Computed values

Compound  Symmetry  Theory  Remark  Reaction energy for loss of solid Te [eV per Te atom]
K₃CaY₃Te₇  No. 160  r2SCAN+rVV10  the crystal is unstable  3.14